Computed values

[r²SCAN] BiAuO2 [P21/m]: B/G = 2.90, longitudinal sound velocity vL = 2.94 km s⁻¹, shear-wave speed cs = 1.43 km s⁻¹, Debye velocity = 1.61 km s⁻¹, Debye temperature TD = 184 K, minimum lattice thermal conductivity κ_min = 0.48 W/m·K
[r2SCAN+rVV10] BaCu₂Sb₄ [Fddd, No. 70]: DOS(EF) = 0.29 per eV per atom
[r2SCAN+rVV10] NpOCl₃ [P4₂/mnm, No. 136]: formation energy from the elements = -2.24 eV/atom
[r²SCAN] (C₄H₄N₂)(C₂I₂F₄) [P1̄, No. 2]: bandgap (r2SCAN, SOC not included) = 3.43 eV